KNOF2 (space group Pnma)
functional: r²SCAN+rVV10
volume: 15.0 Å³/atom

V4BeC2 (space group Cmcm)
functional: r2SCAN
volume: 10.3 Å³/atom

K3Cu(CN)4 (space group R3c)
functional: r²SCAN+rVV10
volume: 18.4 Å³/atom

CaCu6O8 (space group Fm-3m)
functional: r²SCAN+U
volume: 12.9 Å³/atom